Compound; Method; Mean Bader basin volume (Ho) [Å³]; Mean Bader basin volume (Pt) [Å³]
C15 HoPt2; DFT (r2SCAN); 15.4; 19.9